{"compound": "BiYPbSe₄", "space_group": "P2/m", "method": "r²SCAN+rVV10", "frequency of the lowest-lying optical mode [cm-1]": -20, "highest optical phonon frequency for q → 0 including the nonanalytic term [cm-1]": 204}
{"compound": "beta-zirconium nitride iodide", "method": "r²SCAN+rVV10", "frequency of the lowest-lying optical mode [cm-1]": 65, "highest optical phonon frequency for q → 0 including the nonanalytic term [cm-1]": 666}
{"compound": "SrS₃O₁₀", "space_group": "P1", "method": "r²SCAN+rVV10", "frequency of the lowest-lying optical mode [cm-1]": 66, "highest optical phonon frequency for q → 0 including the nonanalytic term [cm-1]": 1450, "total bandwidth of hyperbolic dispersion [cm-1]": 490, "lowest polar phonon frequency [cm-1]": 66}
{"compound": "tungsten(V) oxytribromide", "space_group": "Immm", "method": "r²SCAN+rVV10", "frequency of the lowest-lying optical mode [cm-1]": 14, "highest optical phonon frequency for q → 0 including the nonanalytic term [cm-1]": 755}
{"compound": "TaOCl₃", "space_group": "Immm", "method": "r²SCAN+rVV10", "frequency of the lowest-lying optical mode [cm-1]": 40, "highest optical phonon frequency for q → 0 including the nonanalytic term [cm-1]": 827}
{"compound": "TaO2(ClO2)", "space_group": "P21", "method": "r²SCAN+rVV10", "frequency of the lowest-lying optical mode [cm-1]": 48, "highest optical phonon frequency for q → 0 including the nonanalytic term [cm-1]": 960, "total bandwidth of hyperbolic dispersion [cm-1]": 587, "lowest polar phonon frequency [cm-1]": 84}
{"compound": "Pb₇GeS₈", "space_group": "P2₁3", "method": "r²SCAN+rVV10", "frequency of the lowest-lying optical mode [cm-1]": 24, "highest optical phonon frequency for q → 0 including the nonanalytic term [cm-1]": 288}
{"compound": "niobium dioxide fluoride", "space_group": "P4/mmm", "method": "r²SCAN+rVV10", "frequency of the lowest-lying optical mode [cm-1]": -276, "highest optical phonon frequency for q → 0 including the nonanalytic term [cm-1]": 941}
{"compound": "TlInS2", "space_group": "Fd-3m", "method": "r²SCAN+rVV10", "frequency of the lowest-lying optical mode [cm-1]": 43, "highest optical phonon frequency for q → 0 including the nonanalytic term [cm-1]": 278}
{"compound": "HgB₂S₄", "space_group": "P1̄", "method": "r²SCAN+rVV10", "frequency of the lowest-lying optical mode [cm-1]": 51, "total bandwidth of hyperbolic dispersion [cm-1]": 114}
{"compound": "tellurium(II) chloride", "space_group": "P2₁/m", "method": "r²SCAN+D4", "frequency of the lowest-lying optical mode [cm-1]": 23, "highest optical phonon frequency for q → 0 including the nonanalytic term [cm-1]": 362, "total bandwidth of hyperbolic dispersion [cm-1]": 209, "lowest polar phonon frequency [cm-1]": 23}
{"compound": "potassium monouranate", "space_group": "I4/mmm", "method": "r²SCAN+rVV10", "frequency of the lowest-lying optical mode [cm-1]": 104, "highest optical phonon frequency for q → 0 including the nonanalytic term [cm-1]": 785, "frequency of K vibrating in phase with its periodic images [cm-1]": 128}